DFT results

Calculations on TiPb2TaO6 in P4/mmm (at 12 GPa) with GGA-PBE yield a net magnetic moment μ of 0.01 μB per atom.
Calculations on ZnMnSeTe in R-3m, no. 166 (spins ferromagnetic) with GGA-PBEsol yield a net magnetic moment μ of 1.09 μB per atom.